* Gd2O3 (space group C2/m): HSE theoretical VBM–CBM gap 5.25 eV; vs expt.: Gd2O3 (Ia-3): band gap = 5.2 eV
* MoTc4Si3 (space group I4/mcm), (112) surface: r²SCAN E_vac − EF 4.58 eV
* LiMg2Al3Te7 (space group C2): r²SCAN E_f -0.79 eV atom⁻¹
* La3PrSn4O14 (space group R-3m), temperature: 300: Boltzmann equation in r2SCAN average κL at room temperature (BTE, r2SCAN) 5.80 W/m·K, minimum over directions of the r2SCAN lattice thermal conductivity (LTC) at room temperature 5.40 W/m·K, max-to-min anisotropy ratio of the phonon thermal conductivity at room temperature from r²SCAN BTE calculations 1.22, average phonon broadening relative to mode frequency at room temperature from the BTE with the r2SCAN functional 2.40 %, wave-like tunneling fraction of the lattice thermal conductivity at room temperature from the Boltzmann transport equation with r2SCAN 8.00 %
* MoGaGe2 (space group P42/mnm): r²SCAN net magnetic moment μ 0.00 μB/atom
* Mg4VO5 (space group R-3m), temperature: 300: Boltzmann equation in r2SCAN+U (remark: without scattering by spins) average lattice thermal conductivity at room temperature (r2SCAN+U) 26.1 W/m·K, minimum over directions of the lattice thermal conductivity κl at room temperature from Boltzmann transport using r2SCAN with a Hubbard U correction 17.21 W/m·K, κ_lat anisotropy ratio (max/min) at room temperature from BTE calculations using r2SCAN with a Hubbard U correction 1.77
* ZnHfN2 (space group P3m1): evGW0 theoretical VBM–CBM gap 3.52 eV
* LiY4N4 (space group I4/mmm): r²SCAN shear modulus G 91 GPa, modulus of elasticity 217 GPa
* HfWC2 (space group R-3m): G₀W₀@r2SCAN hot-electron lifetime at 2 eV (G0W0) 5.7 fs, G0W0 electron inelastic scattering length at 2 eV 2.1 nm, G0W0 electron inelastic scattering length at 5 eV 1.7 nm, quasihole lifetime at 2 eV from one-shot GW 10.4 fs, G0W0 hole inelastic mean free path at 2 eV 7.0 nm
* NbMoTcS6 (space group P1): HSE06+D3 net magnetic moment μ 0.00 μB/atom
* GaVO4 (space group F-43m): r²SCAN net magnetic moment μ 0.00 μB/atom
* Ag3AsSe4 (space group Pmn21), (010) surface: r2SCAN+rVV10 surface formation energy 0.27 J m⁻²